4H-SiC(0001), with one OH on each top Si atom, ordered monolayer of the aminosilane C22H49NSi (O-H* + R-SiMe2(NMe2) → O-SiMe2R* + HNMe2, R = octadecyl), Γ = 2.04 molecules nm⁻², 1/cell by optB88-vdW on rev-vdW-DF2 geometries (remark: this kind of calculation missed its lab check; on the hexagonally stacked one of this polytype's two terraces; such changes were mostly too negative) → vacuum level shift ΔE_vac on coating, excluding band bending -0.01 eV
reaction SnF(NH2)2(g) + e⁻ → SnF(NH2)⁺(g) + NH2⁻(g) + e⁻ by ωB97M-V//ωB97X-D3(BJ) (remark: not checked against measurements) → 0 K thermochemical threshold energy 9.51 eV
acetone adsorbed on amorphous Si2N2O with 1.7 NH2, 3.4 OH and 3.4 NH per nm², coverage 0.85 per nm², intact by r2SCAN+rVV10 (remark: one small patch, and a learned potential made the glass; the surface is metastable, as it has a lower form) → min. d(O–Si), adsorbate O to surface Si 1.70 angstrom, min. d(C–N), adsorbate C to surface N 1.48 angstrom, shortest donor-H-to-acceptor distance in O-H···O hydrogen bonds from the surface 1.89 angstrom, largest change in C-O bond length on adsorption 0.219 angstrom
structural model 2 of SiO2 on (001)-oriented Si, O atom (bonded to 2 Si at 1.57 to 1.81 Å with an angle of 158°; 2.2 Å from the defect's centre; 2.1 Å into the amorphous SiO2 from the interface) at interstitial H (charge -1; 3.8 Å into the amorphous SiO2 from the interface) in a stack by r2SCAN ΔSCF on HSE06 geometries (remark: atoms' shifts narrowly missed their lab check; one small model of the interface) → defect-induced shift in the O 1s binding energy of the same atom -2.69 eV
H-capped silicon (100)-(2×1) surface, one H on each atom of the dimers, reaction Si-H* + Ru(PhEt)(Et-chd) → Si-Ru(Et-chd)(PhEt·H)* (Ru(PhEt)(Et-chd) = (1-ethyl-1,4-cyclohexadiene)(ethylbenzene)ruthenium), lateral cell area 1.18 nm², under 10 Pa of gas by transition-state theory on HSE06-D3(BJ)//r2SCAN+rVV10 (remark: r2SCAN+rVV10 missed its lab check on sticking probabilities; a higher saddle may lie on the way; a lower path may exist; crowded by its periodic images; with estimated vibrations) → log10 k_fwd (k_fwd in s⁻¹, adsorbed reactant) at 250 °C 0.5
gas-phase reaction Ru(chd)(CO)2 + Si(OH)(NH2)3 → RuH(OSi(NH2)3)(chd)(CO)2, second reactant: a molecular model of a silanol on nitride; surface modeled: silicon nitride; chd: 1,3-cyclohexadiene by ωB97X-D3(BJ) → ΔS‡(298 K, 1 bar) relative to separated reactants on the singlet surface -193.9 J/(mol K), zero-point vibrational energy contribution to the enthalpy of activation from separated reactants along the singlet path -7.8 kJ mol⁻¹
SnO2(110) (rutile, fluorinated, F coverage 9.3 nm⁻²), reaction Sn* + 4 F* → Sn vacancy + SnF4(g) at a top Sn atom (originally bonded to 5 O and 1 F), A = 1.29 nm² per surface cell by ωB97M-V//r2SCAN+rVV10 (remark: not checked against measurements; sensitive to the slab's thickness) → desorption energy of the volatile etch product 5.98 eV
B2 YMg, geometry optimized at the r²SCAN level by LAK → ρ₀λ figure of merit in the constant-mean-free-path approximation 12.5 ×10⁻¹⁶ Ω m²
amorphous InGaZnO4 of low density (4.75 g/cm³), Ga atom (bonded to 4 O at 1.82 to 1.89 Å) (the higher in coupling of 2 such), defect-free, quenched sample 5 by LAK on r2SCAN geometries (remark: such values missed their lab check; a learned potential made the glass) → ⁷¹Ga C_Q 22.8 MHz
transformation of H2O plus GeH3(GeH3) into H2 plus GeH2(OH)(GeH3) under aqueous conditions, non-ionized species at 1 mol·L⁻¹ in pure water, solvent not modeled explicitly by r2SCAN-D4/SMD//B3LYP-D4 (remark: checked against only a few measurements) → G(products) − G(reactants) at 25 °C -0.1 kJ mol⁻¹
surface reaction CH3C(CH)NC(ads) + O(ads) → CH3C(C)NC(ads) + OH(ads) on Ni(111) by rev-vdW-DF2 (remark: not checked against measurements) → ΔE_r (each adsorbed species calculated separately) -0.05 eV
amorphous HfO2 with no terminating surface groups, MoCl5 adsorbed, lateral cell area 1.19 nm², under 10 Pa of gas by transition-state theory on r2SCAN+rVV10 (remark: one patch of a glass that a learned potential made) → log10 θ_mol,eq (fractional, non-reactive) at 250 °C 0.0